- surface reaction SiH2CH3_ads → CH3_ads + SiH2_ads over Pt(111): RPBE//rev-vdW-DF2 (remark: the path may rise further; only an estimate, as no saddle converged; further bonds break past the saddle) reaction barrier measured from the adsorbed reactant 0.00 eV
- a Ge vacancy near the interface of HfO2/SiO2 on Si0.5Ge0.5(001) strained to Si, 1.7 Å into the Si0.5Ge0.5 from interface 1, the upper (001) face of Si0.5Ge0.5 against SiO2, at a site bonded to 4 Si: hybrid DFT (HSE06) (remark: one site in one model; a nearby site is lower; a lower state of another sort isn't counted; includes a wider rearrangement of the stack; not converged with the cell's size; this method missed its lab check) position of the vertical -1 → -2 level above the top of the valence band of Si0.5Ge0.5 0.83 eV, relaxation energy after the vertical transition from charge -1 to -2 0.15 eV, position of the vertical -2 → -1 level above the top of the valence band of Si0.5Ge0.5 0.47 eV, relaxation energy after the vertical transition from charge -2 to -1 0.20 eV, configuration coordinate displacement ΔQ for the -1/-2 transition 2.6 amu^½ Å